DFT results

Crystal & Symmetry & Case & Theory & Remark & Energy of substitution [eV] \\
\hline
calcium thiosilicate (Ca$_2$SiS$_4$) & #70 & Y dopant on a Ca site (Y$_{Ca}$), substituted fraction x = 1/8 & MS0 & doubtful: it includes the strain energy of another functional's geometry & 1.25 \\
S$_2$Se$_2$SnZr & #12 & In dopant on a Sn site (In$_{Sn}$), substituted fraction x = 1/6 & r²SCAN+D3(BJ) & - & 0.24 \\
A15 IrNb$_3$ & - & Ge dopant on a Nb site (Ge$_{Nb}$), substituted fraction x = 1/24 & optB86b-vdW & doubtful: it includes the strain energy of another functional's geometry & 0.26 \\
MgNi$_6$Ti$_5$ & #12 & Hf dopant on a Ti site (Hf$_{Ti}$) (site 2 of 3), substituted fraction x = 1/10 & r2SCAN & - & 0.05 \\
Hf$_3$N$_2$O$_3$ & #8 & P dopant on a N site (P$_{N}$) (site 1 of 4), substituted fraction x = 1/8 & TM & doubtful: it includes the strain energy of another functional's geometry & 3.80 \\
BaLaSb & #139 & Bi dopant on a Sb site (Bi$_{Sb}$), substituted fraction x = 1/10 & HSE06 & - & 0.36 \\
SrYIr4 & F-43m & Ba substituting for Sr, 1 in 4 & r²SCAN+D3(BJ)-ATM & - & 0.98 \\
orthorhombic zinc silicon nitride & #33 & In dopant on a Si site (In$_{Si}$), substituted fraction x = 1/8 & r2SCAN & - & 6.01 \\
In$_2$Zn & #225 & Ag dopant on an In site (Ag$_{In}$), substituted fraction x = 1/16 & MACE-MPA-0 (machine-learned potential) & - & 0.06 \\
BeSb$_2$Si & #122 & Ga dopant on a Si site (Ga$_{Si}$), substituted fraction x = 1/8 & r2SCAN & - & -0.34 \\
Hf$_3$Te$_2$ & #139 & Au dopant on a Hf site (Au$_{Hf}$) (13-fold site), substituted fraction x = 1/15 & r2SCAN & doubtful: it includes the strain energy of another functional's geometry & 0.74 \\
In6GaN7 & R-3 & Ti substituting for In, 1 in 12 & HSE06 & - & -2.60 \\
ordered WS$_{0.25}$Te$_{1.75}$ & #8 & Cl dopant on a Te site (Cl$_{Te}$) (site 2 of 7), substituted fraction x = 1/14 & MACE-MPA-0 (machine-learned potential) & doubtful: it includes the strain energy of another functional's geometry & -0.26 \\
Ba2V3O9 & P21 & La substituting for Ba (10-fold site), 1 in 4 & PBEsol & - & -1.42 \\
CoFe$_2$Sn & #216 & Pb dopant on a Sn site (Pb$_{Sn}$), substituted fraction x = 1/8 & r²SCAN+rVV10 & - & 1.32 \\
Al$_6$Fe & #63 & Ge dopant on an Al site (Ge$_{Al}$) (site 2 of 3), substituted fraction x = 1/24 & r2SCAN & - & 0.75 \\
shcherbinaite (divanadium pentoxide) & - & P dopant on an O site (P$_{O}$) (2-fold site), substituted fraction x = 1/20 & PBEsol & doubtful: two programs disagree under PBEsol & 5.57 \\
AuTlS2 & P4/mbm & Co substituting for Au, 1 in 8 & PBEsol & - & -0.02 \\
Cu$_6$LaNi$_6$ & #12 & Co dopant on a Ni site (Co$_{Ni}$) (12-fold site), substituted fraction x = 1/12 & PBEsol & - & 0.59 \\
Li6S2Se & C2/m & O substituting for S, 1 in 8 & HSE06 & doubtful: it includes the strain energy of another functional's geometry & -0.10 \\
BaCaGe & #62 & Mg dopant on a Ca site (Mg$_{Ca}$), substituted fraction x = 1/8 & MACE-MPA-0 (machine-learned potential) & - & 0.37 \\
magnesium heptaboride (MgB$_7$) & #74 & Hg dopant on a B site (Hg$_{B}$) (site 1 of 5), substituted fraction x = 1/28 & AM05 & doubtful: it includes the strain energy of another functional's geometry & 6.03 \\
Hf$_3$Si$_2$ & #127 & Y dopant on a Hf site (Y$_{Hf}$) (6-fold site), substituted fraction x = 1/18 & LAK & doubtful: it includes the strain energy of another functional's geometry & 0.73 \\
Au4In3Sb & I4/mmm & Ag substituting for In (site 1 of 2), 1 in 12 & HSE06 & doubtful: it includes the strain energy of another functional's geometry & 0.78 \\